Computed values

MnB4 (Immm), spins up-up-down by r2SCAN+rVV10 => calculated band gap 0.00 eV
Pt$_3$Ti$_3$Ge$_2$Si (Imm2, orthorhombic), +1.6% biaxial strain in the (001) plane by HSE06 => calculated band gap 1.55 eV